Within RPBE, a (0 1 0)-oriented Cu2HgSiTe3S surface [Cm] (remark: relaxed again to a volume 10% larger than its try's) is found to have a RPBE adsorption energy of H of 0.68 eV.